Computed values

| Compound | Case | Method | Remark | Summed IR stretch intensity (before the step, E ⊥ surface) [km/mol] |
|---|---|---|---|---|
| (101) surface of α-cristobalite SiO₂ with 4.9 Q³ silanols/nm² | those unreacted O-H bonds that were held in place (3 per cell) around the step O-HfCl3* + O → O-HfOCl2* + Cl (earlier: HfCl4 binds at O-H and loses Cl as HCl), A_cell = 1.6 nm² | finite-field PBEsol | not checked against measurements; each bond is taken as a local mode | 153 |